interfacial Fe in the Ru(0001)/β-Si3N4(0001) coincidence-lattice supercell, one solute atom per 1.58 nm², matched at 25:3 surface cells, rotated by 30°, Si3N4 strained by 2.6% and 2.6% / r²SCAN (remark: not checked against measurements; an idealized interface, with no sites tried inside the Si3N4; the fracture surfaces are metastable; includes a transfer of charge that parted faces wouldn't have) / solute segregation energy to the free Si3N4 fracture surface relative to a substitutional site in bulk Ru (negative if bound): -0.26 eV
Mg at the coincidence interface of Ru(0001) with Si-terminated 3C-SiC(111), one solute atom per 0.76 nm², matched at 4:3 surface cells, rotated by 30°, SiC strained by 1.4% and 1.4% / r²SCAN (remark: not checked against measurements; an idealized interface, with no sites tried inside the SiC) / free-surface segregation energy in ruthenium, solute on the Ru fracture surface, referenced to a bulk substitutional site (negative if bound): -1.73 eV
F at the coincidence interface of Ru(0001) with two sheets of graphene, one solute atom per 0.82 nm², matched at 13:16 surface cells, rotated by 13.9°, graphene strained by -1% and -1% / r2SCAN+rVV10 (remark: not checked against measurements; an idealized interface, with no sites tried inside the graphene) / free-surface segregation energy in ruthenium, solute on the Ru fracture surface, referenced to a bulk substitutional site (negative if bound): -5.17 eV